First-principles data

1. palmierite-type Sr3P2O8, -0.8% biaxial strain parallel to (0001): mBJ hole effective mass m_h* harmonically averaged over directions 2.333 m_0
2. ordered In0.25Ga0.25Al0.5N (space group Pm, No. 6): r2SCAN hole effective mass m_h* harmonically averaged over directions 1.047 m_0
3. ScAlN2 (space group R-3m), +1.2% biaxial strain in the (10-10) plane: PBE hole effective mass m_h* harmonically averaged over directions 0.452 m_0, strain energy E_s 4.232 meV per atom, mean in-plane normal stress in the tension-positive convention 5.538 GPa
4. ordered GaSe0.75S0.25, sheet, biaxial strain ε_∥ = -0.5%: PBEsol (remark: doubtful) hole effective mass m_h* harmonically averaged over directions 2.957 m_0
5. lanthanum niobate (LaNbO4) (space group P2_1, No. 4), cell parameters taken from YNbO4: PBE (remark: doubtful) hole effective mass m_h* harmonically averaged over directions 2.380 m_0
6. B2 C1 S1 (space group R3m, No. 160): revPBE hole effective mass m_h* harmonically averaged over directions 0.422 m_0
7. wurtzite MgO (space group P63mc): PBE hole effective mass m_h* harmonically averaged over directions 1.023 m_0
8. InAl3PAs3 (space group Pm), -2.4% uniaxial strain along [001], other dimensions held: PBE+D4 hole effective mass m_h* harmonically averaged over directions 0.255 m_0